Simulation summary

We ran r2SCAN on N on O's site in amorphous In-Ga oxide (In:Ga = 1:2) (at an O site originally bonded to Ga at 1.81 Å, Ga at 1.86 Å, In at 2.06 Å) (remark: a learned potential made the glass; not checked against measurements, and a related check on crystals missed; the RPA puts such levels lower in energy; one site in one model) and found that its (1−/1+) level's depth below the conduction band minimum is 0.73 eV.

When atomic O on the Si-terminated C54-TiSi2(111) surface (axes a < b < c, 1.5 O atoms/nm², most stable site) is calculated with rev-vdW-DF2 (remark: the clean surface is partly reconstructed), the maximal displacement magnitude among host atoms is 0.55 Å and the lattice distortion energy of the host is 0.37 eV.

We ran r²SCAN-D4//ωB97X-D3(BJ) on gaseous Ru(CO)4(NH3) (name: amminetetracarbonylruthenium) (remark: not checked against measurements) and found that its VIE is 7.88 eV, its first adiabatic ionization energy is 7.00 eV, its vertical EA is 0.68 eV, its adiabatic EA (anion relaxes to weakly associated fragments) is 1.37 eV and its VDE of the anion (dissociated into weakly bound fragments) is 2.74 eV.

We ran r²SCAN+rVV10 with HSE06 band edges on a Sb_Se center in alpha-As2Se3 (on the 4e site with 2 As neighbours at a mean 2.45 Å, with the pure elements as reservoirs) (remark: not checked against measurements) and found that its midgap formation energy is 1.12 eV and its equilibrium charge state for a mid-gap Fermi level is 0.00 e.

We ran optB88-vdW//r²SCAN+rVV10 on the reaction [C7H5O2]* + MoO2Cl2 → Cl* + [C7H5O2]MoO2Cl at a full inhibitor layer of benzoic acid (bound by PhCOOH + NH2* → C7H5O2* + NH3; 4.3 per nm²) on amorphous Si3N4 film surface with NH2 and NH site densities of 4.3 and 4.3 nm⁻², respectively (1.16 nm² cell) (remark: not checked against measurements; a higher saddle may lie on the way; its edge-sharing tetrahedra may be unusually reactive; one patch of a glass that a learned potential made; the slab has a lower form) and found that its energy of the transition state with respect to the separated reactants is 2.19 eV and its activation energy Ea referenced to the adsorbed state is 2.70 eV.

We ran LAK on r²SCAN geometries on a Zn atom (neighbours O at 1.91, 1.95 and 1.98 Å; nearest metal In at 2.95 Å; 2.08 Å from the defect) at an O vacancy (charge +1; the missing O was bonded to 1 Ga and 3 Zn; nearest metals Ga at 1.8 Å, Zn at 2.1 Å, Zn at 2.9 Å, Zn at 3.1 Å and Ga at 3.3 Å) in melt-quenched amorphous InGaZnO4 (quench rate 3 K/ps) (remark: a learned potential made the glass; it may ionize in a larger cell; this form is never the stable one in HSE06) and found that its s contribution to the local spin moment in the PAW sphere is 0.008 electrons, its on-site p spin magnetisation within the PAW radius is 0.010 electrons and its d-projected spin population within the atomic PAW sphere is 0.010 electrons.

We ran rev-vdW-DF2 on Pt_2 on monolayer h-BN (unreacted with the surface) (remark: the same calculation in r2SCAN+rVV10 missed its lab check) and found that its energy of the heaped or upright form less the flat-lying form is -0.48 eV.

When a C atom (bonded to 3 H and N; one of 8 alike) of intact adsorbed Sn(NMe2)4 on amorphous HfO2 with 6.7 OH groups/nm² (coverage 0.84 per nm²) is calculated with HSE06 ΔSCF on r²SCAN+rVV10 geometries (remark: its lab check passed, but had no case like this; one small patch, and a learned potential made the glass; at best metastable, as a reacted form is lower; a bond of the surface opens), the C 1s BE (vs. E_vac of the adsorbate-free surface, one-point calibration to experiment) is 290.52 eV.

We ran r²SCAN+rVV10 on monoclinic (P21/c) HfO2 with Y on 12.5% of the cation sites and compensating vacancies on 3.12% of the O sites, with the dopants filling adjacent cation planes in turn, normal to the polar phase's a axis (stress-free, Hf28Y4O62 cell) and found that its density (ρ) is 9.409 g/cm3 and its effective polar-mode frequency is 339 cm-1.

When Be on C's site in C (Fd-3m) (net spin 3 μB at charge +1 and 2 μB at charge 0) is calculated with DD-r²SCAN (remark: the spin is unsure), the total mass-weighted distortion ΔQ (+1/0) is 0.42 amu^½ Å and the largest atom displacement on changing charge state, +1/0 is 0.08 Å.

We ran PBEsol on the band of the As-H stretch of AsH2 bonded to Ge (2 modes per cell) at the reacting site after the step AsH3(g) → AsH2* + H* (at two bonded surface atoms (bare Ge and bare Ge)) on otherwise H-covered Ge(110) (1.4 nm² cell) (remark: not checked against measurements; the product may have lower forms) and found that its per-cell infrared absorption intensity for light polarized normal to the surface is 1.3 km/mol.

We ran HSE06 on r²SCAN geometries on an In atom (with a share of the trapped electrons; neighbours O at 2.06, 2.15, 2.30 and 2.40 Å; H at 1.75 Å; nearest metal Ga at 3.24 Å; 1.75 Å from the defect) at an O vacancy holding one H (charge -1; as H on metal; the missing O was bonded to 3 In; nearest metals Ga at 1.6 Å, In at 2.1 Å, In at 2.1 Å, In at 2.2 Å and In at 3.9 Å) in amorphous In-Ga-Zn oxide (In:Ga:Zn = 10:1:1) (remark: such values missed their lab check, which had only other elements; a learned potential made the glass; it may ionize in a larger cell; metals trap two of the electrons, and in HSE06 such forms are almost never as stable as charge +1) and found that its C_Q (e²qQ/h) of ¹¹⁵In is -503 MHz and its η (EFG) is 0.29.

We ran r²SCAN on r²SCAN+rVV10 geometries on reacted AlMe2Cl (split into CH3AlCl (on Ir and O) and CH3 (on O)) on Ir(111) with a quarter monolayer of O adsorbed at fcc hollows in a (2×2) pattern (coverage 0.98 per nm²) (remark: other products may be lower) and found that its Φ_(surface+adsorbate) is 5.35 eV.

We ran rev-vdW-DF2 on an ordered monolayer of the sulfonic acid C12H26O3S (R-SO3H → RSO3* + ½ H2, R = dodecyl) on clean W(110) (4.72 molecules per nm², 1 per cell) (remark: this kind of calculation missed its lab check) and found that its molecular layer thickness, taken as the vertical distance from the uncoated surface's top atom to the layer's top atom, H not counted is 15.7 Å.

We ran r2SCAN on an interstitial O2 molecule in a-InGaO with In:Ga = 3:1 (charge -2, as a peroxide ion, with O bonded to Ga at 1.87 Å, Ga at 2.27 Å, and O bonded to Ga at 1.95 Å, In at 2.26 Å, In at 2.42 Å) (remark: a learned potential made the glass) and found that its O–O bond distance is 1.501 Å, its maximum harmonic wavenumber ν̃_max of the defect atoms, host held fixed is 855 cm-1 and its average Bader charge of those O atoms is -0.72 e.

We ran DD-PBE0 on O interstitial in amorphous In-Ga-Zn-O (In:Ga:Zn = 1:1:2) (at a site where it rests at charge 0 as a peroxide ion, with O bonded to Zn at 1.98 Å, In at 2.30 Å, In at 2.33 Å, and O bonded to Zn at 2.05 Å, Zn at 2.30 Å, Fermi level at the conduction band minimum, against ½O2) (remark: a learned potential made the glass; not checked against measurements, and a related check on crystals missed; a single hole may be bound too weakly; one site in one model) and found that its E_f (q = -1) is -0.47 eV.

When monoclinic ZrO2, space group P21/c, with Ti substituted on 6.25% of the cation sublattice (clamped to the polar phase's (001) plane at +3% biaxial strain, in its own lowest orientation, one quasi-random Zr30Ti2O64 cell) is calculated with r²SCAN+rVV10, the effective coordination of Ti atoms is 5.1, the mean bond length at Ti sites is 1.983 Å, the effective coordination of Zr atoms is 6.6, the mean bond length at Zr sites is 2.143 Å, the effective coordination of O atoms is 3.3 and the mean bond length at O sites is 2.135 Å.

We ran rev-vdW-DF2 on the reaction MoO2I2(g) + 3/8 (CH3)2NNH2(g) → Mo(s) + 3/4 CO2(g) + 3/8 N2(g) + 1/2 H2O(g) + 2 HI(g) (remark: this method missed its lab check, putting depositions too far uphill) and found that its electronic reaction energy ΔEr is 1.42 eV, its ΔG_rxn (200 °C, each gas at 1 bar) is -0.24 eV, its ΔG_rxn (300 °C, each gas at 1 bar) is -0.53 eV and its ΔG_rxn (400 °C, each gas at 1 bar) is -0.82 eV.

We ran DD-RSH-CAM on Pd on Mo's site in 2H-MoS2 (P63/mmc) (remark: this charge state isn't settled) and found that its r_min(Pd–S), charge state q = +1 is 2.31 Å, its displacement of Pd from the lattice site in charge state +1 is 0.49 Å, its r_min(Pd–S), charge state q = 0 is 2.31 Å, its displacement of Pd from the lattice site in charge state 0 is 0.53 Å, its r_min(Pd–S), charge state q = -1 is 2.30 Å and its displacement of Pd from the lattice site in charge state -1 is 0.57 Å.

We ran HSE06 on r²SCAN geometries on an In atom (bonded to 6 O; 2.70 Å from the defect) at interstitial H (charge +1; as a hydroxyl; nearest metals In at 2.5 Å, In at 2.7 Å, In at 2.7 Å, In at 2.7 Å and Zn at 2.7 Å) in In-Ga-Zn oxide (amorphous, 2:2:1 metal atomic ratio) (remark: such values missed their lab check, which had only other elements; a learned potential made the glass; includes a lasting rearrangement of the glass) and found that its C_Q (e²qQ/h) of ¹¹⁵In is -162 MHz.

When polar o-HfO2 co-doped on the cation sublattice with La (12.5%) and W (6.25%) (stress-free, one quasi-random Hf26La4W2O64 cell, single domain, axis 1 the long one and 3 along the polarization as counted from fluorite) is calculated with r2SCAN (remark: not checked against measurements), the C11 is 237 GPa, the C22 is 338 GPa, the C33 is 335 GPa, the C23 is 124 GPa, the C13 is 70 GPa and the C12 is 107 GPa.

We ran r²SCAN ΔSCF on r²SCAN+rVV10 geometries on a surface N atom (bonded to H and 5 Ti; level with the adsorbate-free surface's top heavy atom) beside reacted CF3COOH (split into C2F3O2 (on Ti) and H (on N)) on bare (100) face of TiN (coverage 0.86 per nm²) (remark: its lab check passed, but had no case like this; other products may be lower) and found that its N 1s XPS peak position on a Fermi-referenced binding-energy scale calibrated with one measured line is 397.72 eV, its N 1s core-level shift with respect to the substrate line is 0.50 eV, its N 1s BE shift from the substrate line (initial-state part only) is 0.01 eV and its final-state term of ΔEB(N 1s) relative to the substrate peak is 0.49 eV.

We ran r²SCAN+rVV10 on the band of the antisymmetric C-H stretch of CH3 bonded to N (mixed with the antisymmetric C-H stretch of CH3 bonded to Si; the higher in wavenumber of 2 such; 2 modes per cell) at the reacting site after the step O-H* + SiMe3(NMe2) → O-SiMe2(NMe2)* + CH4 on amorphous SiO2 with 4.1 OH/nm² (1.5 nm² cell) (remark: such values missed their lab check in r2SCAN+rVV10; one small patch, and a learned potential made the glass; noisy force constants; the product may have lower forms) and found that its minimum harmonic wavenumber among the band's modes is 3104 cm-1 and its harmonic wave number of the uppermost mode in the band is 3133 cm-1.

We ran detailed balance with unit sticking on rev-vdW-DF2 on the MoOI2 adsorbate on the Si termination of hexagonal MoSi2(10-11) (remark: this method missed its lab check on binding energies) and found that its log10 k_des (s⁻¹) at 200 °C is -29.9, its log10 k_des (s⁻¹) at 300 °C is -21.3 and its log10 k_des (s⁻¹) at 400 °C is -15.4.

We ran r²SCAN+rVV10 on w-AlN:Sc with Sc at 16.7% of cation sites, located in every other (0001) cation plane (stress-free, Al40Sc8N48 cell) and found that its open-circuit LA velocity along c, vL^D is 10.03 km s⁻¹.

When the reaction Ga* + SiF4(g) → [1 Si in Ga's place, with 1 F adsorbed]* + GaF3(g) at a top Ga atom (originally bonded to 3 O) on adsorbate-free β-Ga2O3(010) (1.37 nm² cell) is calculated with rev-vdW-DF2//r²SCAN+rVV10 (remark: not checked against measurements; the surface is metastable, as it has a lower form), the reaction energy of the conversion is 0.23 eV.

We ran r²SCAN-D4//ωB97X-D3(BJ) on gaseous GaH2Me (name: dihydrido(methyl)gallium) (remark: not checked against measurements) and found that its first adiabatic ionization energy is 9.17 eV, its adiabatic electron affinity (AEA) is 0.23 eV and its first VDE of the corresponding monoanion is 0.87 eV.

We ran r2SCAN on an O atom (bonded to 4 Zn; 3.90 Å from the defect) at interstitial H (charge +1; as a hydroxyl; nearest metals Ga at 2.4 Å, Zn at 2.5 Å, Zn at 2.5 Å, Zn at 2.6 Å and Zn at 2.8 Å) in amorphous Ga-Zn-O with Ga:Zn = 1:2 (remark: such values missed their lab check; a learned potential made the glass; includes a lasting rearrangement of the glass) and found that its ¹⁷O quadrupolar coupling constant C_Q is 3.91 MHz and its η (EFG) is 0.22.

When the gas-phase reaction SiMe2Cl2 + HF → SiMe2FCl + HCl is calculated with PBE0-D3(BJ), the size of the imaginary frequency along the reaction coordinate at the transition state is 191 cm-1, the breaking F-H bond length in the transition state is 0.980 Å, the breaking Si-Cl bond length in the transition state is 2.343 Å, the interatomic distance between chlorine and hydrogen in the transition state, for the bond that forms is 1.819 Å and the interatomic distance between silicon and fluorine in the transition state, for the bond that forms is 2.107 Å.

We ran LAK on r²SCAN geometries on an O atom (neighbours Zn at 1.88 Å (which has 3 O), Zn at 1.89 Å (4 O), In at 2.04 Å (5 O); 2.84 Å from the defect) at an O vacancy (charge +1; the missing O was bonded to 4 Zn; nearest metals Zn at 1.8 Å, Zn at 2.1 Å, Zn at 2.7 Å, Zn at 2.8 Å and Ga at 3.5 Å) in amorphous In-Ga-Zn oxide (In:Ga:Zn = 1:3:6) (remark: a learned potential made the glass; this form is never the stable one in HSE06) and found that its s contribution to the local spin moment in the PAW sphere is 0.005 electrons and its on-site p spin magnetisation within the PAW radius is 0.039 electrons.

We ran r²SCAN+rVV10 on a shorted capacitor of polar (Pca21) Hf0.5Zr0.5O2 (001) between LaO-ended LaNiO3(001) electrodes (8 cation planes thick, ordered alloy, cubic perovskite LaNiO3 strained to fit the film, abrupt single-domain model, polarization counted from cubic fluorite, planes counted from the interface that the polarization points away from) (remark: not checked against measurements; the electrode is strained by up to 6.2%; an electrode reconstructed) and found that its mean Bader charge per cation in cation plane 7 is 2.67 e and its mean Bader charge per cation in cation plane 8 is 2.65 e.

We ran ωB97M-V without VV10//ωB97X-D3(BJ) on gaseous RhCp(CO)(PF3) (name: carbonyl(cyclopentadienyl)(trifluorophosphine)rhodium) and found that its total dipole moment is 2.74 D.